Simulation summary

adsorbate-free Mo (110) facet, C atom (bonded to H and 2 C, and to Mo of the surface) of intact adsorbed (benzene)(1,3-cyclohexadiene)ruthenium, adsorbate coverage of 0.89 per nm² | r2SCAN ΔSCF on r2SCAN+rVV10 geometries (remark: its lab check passed, but had no case like this; partly dissociated, with a bond stretched by over 18%) | core-level C 1s binding energy (from the Fermi level, calibrated to one measured line) 283.62 eV
α-cristobalite SiO2(101) with 4.9 F per nm², C atom (bonded to 3 H and Al; one of 2 alike) of intact adsorbed AlMe2Cl, coverage 0.61 per nm² | r2SCAN ΔSCF on r2SCAN+rVV10 geometries (remark: its lab check passed, but had no case like this) | core-level C 1s binding energy (from the vacuum level of the adsorbate-free surface, calibrated to one measured line) 289.09 eV
(2×2)-O/Ru(0001) (0.25 ML, hcp hollow), C atom (in C3H7ClSi; bonded to 2 H and 2 C) of reacted Si(nPr)Cl3 (split into C3H7ClSi (on O and Ru) and 2 × Cl (on Ru)), adsorbate coverage of 0.99 per nm² | RPBE ΔSCF on r2SCAN+rVV10 geometries (remark: its lab check passed, but had no case like this; other products may be lower) | core-level C 1s binding energy (from the Fermi level, calibrated to one measured line) 284.44 eV
hydroxylated monoclinic HfO2(-111) surface (2.3 terminal OH/nm², 2.3 bridging OH/nm²), C atom (in C8H21HfN2O; bonded to 2 H, N and C; one of 4 alike) of the adsorbed product of the step O-Hf(NEt2)3* + H2O → O-Hf(NEt2)2(OH)* + HNEt2 (earlier: Hf(NEt2)4 binds at O-H and loses NEt2 as HNEt2), adsorbate coverage of 0.76 per nm² | r2SCAN ΔSCF on r2SCAN+rVV10 geometries (remark: its lab check passed, but had no case like this; the product may have lower forms) | core-level C 1s binding energy (from the vacuum level of the adsorbate-free surface, calibrated to one measured line) 290.72 eV
Si(100)-(2×1):H with H–Si–Si–H dimers, C atom (in C3H6O2; bonded to 2 O and C, and to Si of the surface) of reacted EtCOOH (inserted into a surface Si-Si bond), adsorbate coverage of 0.85 per nm² | HSE06 ΔSCF on r2SCAN+rVV10 geometries (remark: other products may be lower) | core-level C 1s binding energy (from the vacuum level of the adsorbate-free surface, calibrated to one measured line) 291.92 eV
adsorbate-free Ir (111) facet, C atom (bonded to 3 H and C; one of 4 alike) of intact adsorbed Si(OEt)4, adsorbate coverage of 0.98 per nm² | PBEsol ΔSCF on r2SCAN+rVV10 geometries (remark: its lab check passed, but had no case like this) | core-level C 1s binding energy (from the Fermi level, calibrated to one measured line) 284.45 eV